| compound | symmetry | case | theory | result |
|---|---|---|---|---|
| ordered SrTe$_{0.75}$S$_{0.25}$ | P2/c | (10-1) slab, outermost layer Sr, subsurface Sr$_2$Te$_3$S | r²SCAN+rVV10 | vertical relaxation of surface strontium (negative towards the centre of the slab) -0.19 Å |
| ordered Ba$_{0.5}$Sr$_{0.5}$O | R-3m | nitrogen substituting for oxygen | r²SCAN with HSE06 band edges | luminescence band width at 300 K for capture of a hole by the defect with charge -1 0.52 eV |